With PBE0-D3(BJ), we obtain for gaseous Ti(NMe2)3(acac) (acac: acetylacetonato) a smallest Ti-N interatomic distance, central atom to ligand of 1.881 Å, a longest Ti-N bond length, centre to ligand of 1.921 Å, a smallest Ti-O interatomic distance, central atom to ligand of 2.045 Å, a longest Ti-O bond length, centre to ligand of 2.104 Å, an intrinsic atomic orbital (IAO) charge of the central Ti atom of 1.37 e and a q(Ti) of the central atom from Bader analysis of 2.18 e.
With r2SCAN, we obtain for TiN in Fm-3m (in shear on (001) along [100], other stresses relaxed) a d_min(Ti–N) at peak stress (neighbor pairs of the unstrained lattice) of 2.07 Å and a length of the longest original Ti–N bond at the stress maximum of 2.31 Å.
With PBE0-D3(BJ), we obtain for gaseous Ti(NMe2)3(NSi2H6) (NSi2H6: disilylamido) a smallest Ti-N interatomic distance, central atom to ligand of 1.885 Å, a longest Ti-N bond length, centre to ligand of 1.939 Å, an intrinsic atomic orbital (IAO) charge of the central Ti atom of 1.34 e and a q(Ti) of the central atom from Bader analysis of 2.12 e.
With PBE0-D3(BJ), we obtain for gaseous Ti(NHMe)(NMe2)3 a smallest Ti-N interatomic distance, central atom to ligand of 1.895 Å, a longest Ti-N bond length, centre to ligand of 1.913 Å, an intrinsic atomic orbital (IAO) charge of the central Ti atom of 1.33 e and a q(Ti) of the central atom from Bader analysis of 2.12 e.